The (111) surface of antifluorite Li2Se (Fm-3m) (17.4 Å film) was studied in PBE, where its EA equals 1.42 eV. The (100) face of tetragonal strontium titanium oxide (thickness t = 8.3 Å) was studied in r²SCAN, where its surface formation energy equals 1.24 J/m^2.